Calculated properties

RPBE run on Mn2Fe3Ga3 in Pmmm, (112) surface, slab: large finished: H adsorption energy (RPBE) = -0.749 eV